Computed values

A hydroxyl's O at interstitial H (charge +1) in a-InGaZnO (In:Ga:Zn = 5:1:3) was studied in r²SCAN with half a core hole (remark: such values missed their lab check; a learned potential made the glass; some sites aren't minima in HSE06; some sites include a lasting rearrangement of the glass), where its onset of the O K-edge absorption (where the cross-section reaches 0.25 Mb, with 1 eV broadening, calibrated to ZnO's measured peak, mean over 16 sites) equals 533.30 eV, its onset of the O K-edge absorption (where the cross-section reaches 0.25 Mb, with 1 eV broadening, calibrated to ZnO's measured peak, lowest of 16 sites) equals 532.54 eV, its onset of the O K-edge absorption (where the cross-section reaches 0.25 Mb, with 1 eV broadening, calibrated to ZnO's measured peak, highest of 16 sites) equals 534.35 eV, its scatter (1σ) of the onset of the O K-edge absorption (over 16 sites) equals 0.51 eV, its onset of the O K-edge absorption (where the cross-section reaches 0.25 Mb, with 1 eV broadening, calibrated to ZnO's measured peak, mean over the 6 sites where it's bonded to 2 In and 1 Zn) equals 533.17 eV and its onset of the O K-edge absorption (where the cross-section reaches 0.25 Mb, with 1 eV broadening, calibrated to ZnO's measured peak, mean over the 5 sites where it's bonded to 3 In) equals 533.03 eV.
Within LAK with a full core hole on r²SCAN geometries, an O atom (of a hydroxyl; neighbours In at 2.19 Å (which has 6 O), In at 2.20 Å (6 O); H at 0.965 Å; 0.97 Å from the defect) at interstitial H (charge +1; as a hydroxyl; nearest metals In at 2.7 Å, In at 2.7 Å, Ga at 2.9 Å, In at 3.6 Å and Ga at 4.0 Å) in InGaZnO4 in a low-density amorphous state at 5.53 g/cm³ (1 eV smearing, energy calibration from the experimental ZnO peak position) (remark: such values missed their lab check; a learned potential made the glass) is found to have an onset of the O K-edge absorption (where the cross-section reaches 0.25 Mb) of 532.54 eV, a centroid of the O K-edge absorption (over 528 to 548 eV) of 539.06 eV, a peak energy of the O K-edge absorption (1st of 4 peaks) of 534.3 eV, a peak energy of the O K-edge absorption (2nd of 4 peaks) of 537.6 eV, a peak energy of the O K-edge absorption (3rd of 4 peaks) of 539.7 eV and a peak energy of the O K-edge absorption (4th of 4 peaks) of 544.7 eV.
Within r²SCAN with half a core hole, an O atom (neighbours Ga at 1.85 Å (which has 4 O), Ga at 1.94 Å (4 O), Ga at 1.99 Å (5 O)) in am-Ga2O3 (undefected host, quenched structure no. 3, broadening width 1 eV, energies corrected to reproduce the experimental peak in ZnO) (remark: such values missed their lab check; a learned potential made the glass) is found to have an onset of the O K-edge absorption (where the cross-section reaches 0.25 Mb) of 532.96 eV, a centroid of the O K-edge absorption (over 528 to 548 eV) of 539.12 eV, a peak energy of the O K-edge absorption (1st of 3 peaks) of 535.1 eV, a peak energy of the O K-edge absorption (2nd of 3 peaks) of 537.6 eV and a peak energy of the O K-edge absorption (3rd of 3 peaks) of 540.1 eV.
An O atom (of a hydroxyl; neighbours Ga at 1.91 Å (which has 5 O), In at 2.23 Å (6 O), Zn at 2.24 Å (6 O); H at 0.994 Å; 0.99 Å from the defect) at interstitial H (charge +1; as a hydroxyl; nearest metals Ga at 2.3 Å, Zn at 2.5 Å, In at 2.6 Å, In at 2.9 Å and Ga at 2.9 Å) in amorphous In-Ga-Zn oxide (In:Ga:Zn = 1:3:6) (1 eV broadening, energy scale calibrated to ZnO's measured peak) was studied in r²SCAN with a full core hole (remark: such values missed their lab check; a learned potential made the glass), where its onset of the O K-edge absorption (where the cross-section reaches 0.25 Mb) equals 533.67 eV, its centroid of the O K-edge absorption (over 528 to 548 eV) equals 539.78 eV, its peak energy of the O K-edge absorption (1st of 2 peaks) equals 537.1 eV and its peak energy of the O K-edge absorption (2nd of 2 peaks) equals 539.0 eV.
An O atom (neighbours Ga at 1.84 Å (which has 4 O), In at 2.08 Å (5 O), In at 2.13 Å (5 O); 2.16 Å from the defect) at an O vacancy (charge +2; the missing O was bonded to 4 In; nearest metals In at 2.3 Å, In at 2.3 Å, In at 2.5 Å, In at 3.0 Å and In at 3.2 Å) in non-crystalline In-Ga oxide of metal composition In:Ga = 3:1 (1 eV smearing, energy calibration from the experimental ZnO peak position) was studied in r²SCAN with half a core hole (remark: such values missed their lab check; a learned potential made the glass; includes a lasting rearrangement of the glass), where its onset of the O K-edge absorption (where the cross-section reaches 0.25 Mb) equals 531.78 eV, its centroid of the O K-edge absorption (over 528 to 548 eV) equals 538.48 eV, its peak energy of the O K-edge absorption (1st of 2 peaks) equals 536.4 eV and its peak energy of the O K-edge absorption (2nd of 2 peaks) equals 543.1 eV.
An O atom (neighbours Zn at 1.98 Å (which has 5 O), Zn at 1.99 Å (5 O), Zn at 2.00 Å (5 O), In at 2.12 Å (5 O)) in a-InGaZnO (In:Ga:Zn = 5:1:6) (undefected host, quenched structure no. 4, broadening width 1 eV, energies corrected to reproduce the experimental peak in ZnO) was studied in r²SCAN with half a core hole (remark: such values missed their lab check; a learned potential made the glass), where its onset of the O K-edge absorption (where the cross-section reaches 0.25 Mb) equals 532.01 eV, its centroid of the O K-edge absorption (over 528 to 548 eV) equals 538.91 eV, its peak energy of the O K-edge absorption (1st of 5 peaks) equals 536.1 eV, its peak energy of the O K-edge absorption (2nd of 5 peaks) equals 540.6 eV, its peak energy of the O K-edge absorption (3rd of 5 peaks) equals 542.3 eV and its peak energy of the O K-edge absorption (4th of 5 peaks) equals 544.3 eV.
Within r²SCAN with a full core hole, an O atom (of a hydroxyl; neighbours In at 2.19 Å (which has 6 O), In at 2.20 Å (6 O); H at 0.983 Å; 0.98 Å from the defect) at interstitial H (charge +1; as a hydroxyl; nearest metals In at 2.4 Å, In at 2.8 Å, In at 2.8 Å, In at 2.9 Å and Ga at 3.0 Å) in a-InGaZnO (In:Ga:Zn = 4:1:1) (1 eV smearing, energy calibration from the experimental ZnO peak position) (remark: such values missed their lab check; a learned potential made the glass) is found to have an onset of the O K-edge absorption (where the cross-section reaches 0.25 Mb) of 532.83 eV, a centroid of the O K-edge absorption (over 528 to 548 eV) of 539.09 eV, a peak energy of the O K-edge absorption (1st of 3 peaks) of 534.5 eV, a peak energy of the O K-edge absorption (2nd of 3 peaks) of 536.1 eV and a peak energy of the O K-edge absorption (3rd of 3 peaks) of 539.0 eV.
An O atom (neighbours Zn at 1.88 Å (which has 4 O), In at 2.13 Å (5 O), In at 2.26 Å (6 O), In at 2.48 Å (6 O)) in a-InGaZnO (In:Ga:Zn = 1:1:2) (undefected host, quenched structure no. 2, broadening width 1 eV, energies corrected to reproduce the experimental peak in ZnO) was studied in LAK with a full core hole on r²SCAN geometries (remark: such values missed their lab check; a learned potential made the glass), where its onset of the O K-edge absorption (where the cross-section reaches 0.25 Mb) equals 531.12 eV, its centroid of the O K-edge absorption (over 528 to 548 eV) equals 538.31 eV, its peak energy of the O K-edge absorption (1st of 4 peaks) equals 533.0 eV, its peak energy of the O K-edge absorption (2nd of 4 peaks) equals 538.8 eV, its peak energy of the O K-edge absorption (3rd of 4 peaks) equals 542.0 eV and its peak energy of the O K-edge absorption (4th of 4 peaks) equals 545.5 eV.
Within LAK with a full core hole on r²SCAN geometries, an O atom (neighbours Ga at 1.83 Å (which has 4 O), Zn at 1.95 Å (4 O), In at 2.21 Å (6 O), Zn at 2.26 Å (4 O); 2.95 Å from the defect) at an O vacancy (charge 0; the missing O was bonded to 1 In, 1 Ga and 1 Zn; nearest metals Ga at 1.6 Å, Zn at 1.8 Å, In at 2.0 Å, Zn at 3.4 Å and Ga at 3.5 Å) in a-InGaZnO (In:Ga:Zn = 1:2:1) (1 eV smearing, energy calibration from the experimental ZnO peak position) (remark: such values missed their lab check; a learned potential made the glass) is found to have an onset of the O K-edge absorption (where the cross-section reaches 0.25 Mb) of 532.02 eV, a centroid of the O K-edge absorption (over 528 to 548 eV) of 538.63 eV, a peak energy of the O K-edge absorption (1st of 4 peaks) of 533.5 eV, a peak energy of the O K-edge absorption (2nd of 4 peaks) of 535.2 eV, a peak energy of the O K-edge absorption (3rd of 4 peaks) of 537.6 eV and a peak energy of the O K-edge absorption (4th of 4 peaks) of 539.4 eV.
Within LAK with a full core hole on r²SCAN geometries, an O atom (neighbours Ga at 1.92 Å (which has 5 O), In at 2.08 Å (6 O), In at 2.11 Å (6 O)) in a-InGaZnO (In:Ga:Zn = 2:1:1) (undefected host, quenched structure no. 4, broadening width 1 eV, energies corrected to reproduce the experimental peak in ZnO) (remark: such values missed their lab check; a learned potential made the glass) is found to have an onset of the O K-edge absorption (where the cross-section reaches 0.25 Mb) of 531.34 eV, a centroid of the O K-edge absorption (over 528 to 548 eV) of 538.78 eV, a peak energy of the O K-edge absorption (1st of 4 peaks) of 533.4 eV, a peak energy of the O K-edge absorption (2nd of 4 peaks) of 538.6 eV, a peak energy of the O K-edge absorption (3rd of 4 peaks) of 540.2 eV and a peak energy of the O K-edge absorption (4th of 4 peaks) of 544.8 eV.
An O atom (neighbours Zn at 1.95 Å (which has 4 O), In at 2.05 Å (5 O), In at 2.11 Å (6 O)) in amorphous In-Zn oxide (In:Zn = 1:1) (defect-free, quenched sample 1, 1 eV broadening, energy scale calibrated to ZnO's measured peak) was studied in LAK with a full core hole on r²SCAN geometries (remark: such values missed their lab check; a learned potential made the glass), where its onset of the O K-edge absorption (where the cross-section reaches 0.25 Mb) equals 531.35 eV, its centroid of the O K-edge absorption (over 528 to 548 eV) equals 538.57 eV, its peak energy of the O K-edge absorption (1st of 3 peaks) equals 533.2 eV, its peak energy of the O K-edge absorption (2nd of 3 peaks) equals 537.5 eV and its peak energy of the O K-edge absorption (3rd of 3 peaks) equals 545.6 eV.
Within r²SCAN with a full core hole, an O atom (neighbours Ga at 1.89 Å (which has 4 O), Ga at 1.91 Å (4 O), In at 2.40 Å (5 O)) in non-crystalline In-Ga oxide of metal composition In:Ga = 1:1 (1 eV broadening applied, energies calibrated with the experimental ZnO peak, for defect-free quenched realization 1 after reorganising to a lower-energy structure) (remark: such values missed their lab check; a learned potential made the glass) is found to have an onset of the O K-edge absorption (where the cross-section reaches 0.25 Mb) of 532.16 eV, a centroid of the O K-edge absorption (over 528 to 548 eV) of 538.46 eV, a peak energy of the O K-edge absorption (1st of 3 peaks) of 533.8 eV, a peak energy of the O K-edge absorption (2nd of 3 peaks) of 536.9 eV and a peak energy of the O K-edge absorption (3rd of 3 peaks) of 539.2 eV.
An O atom (neighbours In at 2.08 Å (which has 5 O), In at 2.20 Å (5 O), In at 2.27 Å (6 O)) in a-InGaZnO (In:Ga:Zn = 10:1:1) (undefected host, quenched structure no. 1, broadening width 1 eV, energies corrected to reproduce the experimental peak in ZnO) was studied in LAK with a full core hole on r²SCAN geometries (remark: such values missed their lab check; a learned potential made the glass), where its onset of the O K-edge absorption (where the cross-section reaches 0.25 Mb) equals 530.97 eV, its centroid of the O K-edge absorption (over 528 to 548 eV) equals 537.98 eV, its peak energy of the O K-edge absorption (1st of 4 peaks) equals 532.9 eV, its peak energy of the O K-edge absorption (2nd of 4 peaks) equals 537.9 eV, its peak energy of the O K-edge absorption (3rd of 4 peaks) equals 543.5 eV and its peak energy of the O K-edge absorption (4th of 4 peaks) equals 546.5 eV.